Simulation summary

At the PET-OMAD-S (machine-learned potential) level, AuLaO2 [No. 166] shows a volume per atom of 18.9 Å³ per atom.